Computed values

Task: estimate the r2SCAN+rVV10 result for the reaction [C4H10N]* + Ru(tmm)(CO)3 → [C4H10N]Ru(tmm)(CO)2* + CO (Ru(tmm)(CO)3 = tricarbonyl(trimethylenemethane)ruthenium) at a full inhibitor layer of butylamine (bound by BuNH2 → C4H10N* + ½ H2; 5.6 per nm²), less one molecule per cell, on bare TiN(100) (1.78 nm² cell) (remark: not checked against measurements; a higher saddle may lie on the way; a spectator ligand has slipped on or left its metal; an unconfirmed saddle; its electronic state is in doubt).
Answer: reaction barrier from the adsorbed state 2.37 eV

Q: What does RPBE//rev-vdW-DF2 give for Ta(HBr)(NH)Br4 on N-terminated ε-TaN(10-11) (remark: the same calculation in rev-vdW-DF2 missed its lab check; some starts fell apart, so it may be short-lived)?
A: The formation energy ΔEf with respect to solid tantalum and gaseous HBr, NH3 and H2 is -4.22 eV.

Q: What does r2SCAN+rVV10 give for the band of the antisymmetric Si-N stretch of NH bonded to two Si (mixed with the Si-O stretch of OH bonded to Si; 2 modes per cell) on amorphous Si2N2O with 1.7 NH2, 3.4 OH and 3.4 NH per nm² (1.2 nm² cell) (remark: one small patch, and a learned potential made the glass)?
A: The bond length averaged over the stretching bonds is 1.713 Å, the Cartesian harmonic force constant k coupling the two atoms along their bond is 20.1 eV/Å² and the portion of the band attributable to the stated motion is 34 %.

Q: What does r2SCAN on r2SCAN+rVV10 geometries give for a surface O atom (bonded to 2 H and Hf; donating an H bond to Cl; 0.2 Å above the adsorbate-free surface's top heavy atom) beside intact adsorbed TiCl4 on hydroxylated monoclinic HfO2(-111), with 2.3 terminal OH and 2.3 bridging OH per nm² (coverage 0.76 per nm²) (remark: a bond of the surface opens)?
A: The atoms-in-molecules (AIM) charge on O in the ground state is -1.31 e and the Bader charge on O in the core-hole state, including the charge of the hole is -0.85 e.

Q: What does LAK on r2SCAN geometries give for a Ga atom (bonded to 5 O; 3.99 Å from the defect) at an O vacancy holding one H (charge -1; as H on metal; the missing O was bonded to 4 In; nearest metals In at 2.0 Å, In at 2.1 Å, In at 2.2 Å, In at 2.8 Å and Ga at 3.3 Å) in amorphous In-Ga oxide (In:Ga = 1:2) (remark: such values missed their lab check; a learned potential made the glass; metals trap two of the electrons, and in HSE06 such forms are almost never as stable as charge +1)?
A: The gallium-71 quadrupolar coupling C_Q is -14.8 MHz.

Task: estimate the HISS result for H interstitial in amorphous In-Ga-Zn-O (In:Ga:Zn = 1:2:1) (number of atoms: 171, sample index: 2, Fermi level: CBM, reference: ½H2) (remark: a learned potential made the glass; not checked against measurements; includes a lasting rearrangement of the glass).
Answer: formation energy of the charge -1 defect at its most stable site as an OH group with two electrons trapped alongside -0.31 eV

Task: estimate the r2SCAN result for La(Ta) in orthorhombic Ta3N5 (8f site, 6-fold N coordination, ⟨d⟩ = 2.09 Å).
Answer: lanthanum Bader net charge at a total defect charge of +4 1.96 e, lanthanum Bader net charge at a total defect charge of 0 1.99 e and lanthanum Bader net charge at a total defect charge of -2 1.91 e

Q: What does r2SCAN + T-matrix and Boltzmann transport give for Au(Si) in 4H-SiC (P63mc, hexagonal) (4H, Si(h) site, neutral charge state, 3 unpaired electrons, defect concentration 1×10²⁰ cm⁻³, T = 300 K, RTA) (remark: this method missed its lab check; leaves out scattering by the defect's spin or reorientation)?
A: The ν at 50% cumulative κL is 6.1 THz and the MFP below which phonons contribute 50% of the lattice thermal conductivity is 110 nm.

Q: What does HSE06-D3//r2SCAN+rVV10 give for SiH3(NMe2) adsorbed on hydroxylated hexagonal La2O3(0001), with 10.0 OH per nm² (coverage 0.83 per nm², intact) (remark: not checked against measurements; one of several forms of this termination; the surface is metastable, as it has a lower form)?
A: The adsorption energy E_ads (negative = exothermic) is -1.19 eV.

Q: What does r2SCAN-D4//ωB97X-D3(BJ) give for the gas-phase dissociative ionization e⁻ + GaMe2(NC4H8) → GaMe2 + NC4H8⁺ (rearranged) + 2 e⁻ (ligand: pyrrolidino) (remark: not checked against measurements)?
A: The thermochemical threshold at 0 K is 8.51 eV.

Task: estimate the HISS result for a nearest-neighbor Ga(Zn)–V(O) pair in indium gallium zinc oxide InGaZnO4 (P2/m, monoclinic) (cation-ordered cell, O site with 3 In + 1 Zn neighbours and average bond length 2.12 Å, M = 0 μB at charge +3, M = 1 μB at charge +2) (remark: one charge is never the lowest (negative U); the pair isn't bound at some charges).
Answer: ΔQ in the one-dimensional configuration coordinate diagram (+3/+2) 3.81 amu^½ Å and maximum displacement of any atom between the q = +3 and q = +2 geometries 0.18 Å

Q: What does HSE06 + Boltzmann transport with a constant mean free path give for the barium gold antimonide BaAu2Sb2 (P21/m, monoclinic) (r2SCAN-relaxed structure, b < a < c) (remark: the same calculation in r2SCAN missed its lab check; without dispersion, so weakly bound layers or chains may lie too far apart; so anisotropic that a polycrystal's value can lie far from the mean)?
A: The apparent carrier concentration from the magnitude of the mean Hall coefficient at 295 K is 1.63 ×10²² cm⁻³ and the 295 K Hall mobility per nm of MFP is 1.63 cm²/Vs.

Q: What does LC-ωPBE-D3(BJ)/SMD//B3LYP-D4 give for Si–Si oxidation by HO2⁻(aq) in silicon modeled as the SiH2(SiH3)-SiH3 cluster (reactants plus 3 explicit H2O, etchant conc. 1 M, multistep oxidative route) (remark: this method missed its lab check; the change with temperature is unreliable)?
A: The log10 of the per-bond transition state theory rate in s⁻¹ at 80 °C in 1 M etchant is 0.8.

Q: What does rev-vdW-DF2 give for the bond-breaking step MoO2Br2* → MoOBr2* + O* on oxygen-precovered molybdenum (110), 10.7 O nm⁻² (periodic surface cell of 1.12 square nanometres) (remark: the layer has a lower arrangement that the search missed; the saddle has no imaginary mode on a rigid slab; the layer rearranges into a higher form than its reference, and a lower one may exist; an earlier saddle may be higher)?
A: The Mo–O distance in the transition state, breaking bond is 2.94 Å, the net atomic Bader charges summed over the adsorbate in the transition state is -1.79 e and the zero-point energy contribution to the forward activation barrier is -0.02 eV.

Q: What does ωB97M-V//r2SCAN+rVV10 give for the reaction Al(CF3COO)* + CF3COOH(g) → Al(CF3COO)2* + H* (on O) at a top Al atom (originally bonded to 3 O) on uncovered amorphous Al2O3 surface (in-plane supercell area: 1.11 nm2) (remark: not checked against measurements; one patch of a glass that a learned potential made)?
A: The reaction energy of ligand uptake is -3.12 eV.

Q: What does transition-state theory on r2SCAN+rVV10 with PBEsol's prefactor give for a single Cu adatom on Ta(110) with Ti in a quarter of its top layer (remark: not checked against measurements; the slab's magnetism may be an artefact; the added element's arrangement is assumed)?
A: The hop frequency per pathway in the easiest direction at 25 °C is 380000 s⁻¹, the hop frequency per pathway in the easiest direction at 100 °C is 8.2e+06 s⁻¹, the hop frequency per pathway in the easiest direction at 250 °C is 2.7e+08 s⁻¹ and the hop frequency per pathway in the easiest direction at 400 °C is 1.9e+09 s⁻¹.